{"formula": "hexagonal rubidium zinc phosphide (RbZnP)", "sg": "P6̄m2, no. 187", "case": "(112̄0) surface plane, 8.1 Å film", "xc": "GGA-PBEsol", "ionisation energy [eV]": 3.5}
{"formula": "monoclinic magnesium hafnium oxide (Mg₂HfO₄)", "sg": "C2/m, no. 12", "case": "(1 1 0) surface plane, 12.6 Å film", "xc": "LAK", "ionisation energy [eV]": 5.9}